Calculated properties

1. InGaSe2 (Cm): PBE+D3(BJ) mean interlayer distance 8.140 Å
2. D022 TaAl₃, Zn_Al (site 1 of 2), with 6.67% zinc: PBEsol mean density of states in a window of roughly ±0.4 eV centred on EF 0.211 states/eV per atom
3. VCrAs2 (Pmc21): PBEsol V/N 14 Å³ per atom
4. Ga₅AlN₆ (No. 156), Vac_N[0] (site 4 of 6), 48-site supercell: PBEsol (remark: doubtful) net magnetic moment of the simulation cell (spin only) 0.153 μB, highest spin magnetic moment among all atomic sites 0.019 μB